Compound & Space group & System & Method & Theoretical band-gap energy [eV] \\
\hline
Ba9Ga4 intermetallic & #87 & - & HSE06 & 0.00 \\
NbRu3Ni2Al4 & Amm2 & (010) surface, 6.3 Å film & HSE06 & 0.00 \\
TiCoAl4 intermetallic & #38 & - & r²SCAN & 0.00 \\
Nb2Te3 & P21/m & (010) surface, 3.6 Å film & PBEsol & 0.00 \\
Bi5SbSe3Te6 & #8 & nanosheet, layer count 1 & LDA & 0.73 \\
ordered CuAl0.25Ga0.75Se0.5Te1.5 & #1 & - & sX-LDA & 0.60 \\
Ta3In intermetallic & #123 & (110) slab, 4.8 Å thin film & HSE06 & 0.00 \\
WNi3Zn2 intermetallic & #123 & - & r²SCAN-L & 0.00 \\
MgRuRhSi & F-43m & - & HSE06 & 0.00 \\
NbSnS2Se2 & C2/m & - & HSE06 & 0.00 \\
Ga10AlInSb8As4 & #1 & - & mBJ & 0.65 \\
Cu2TeBr6 & #148 & nanosheet, 2-layer stack & HSE06+D3 & 2.53 \\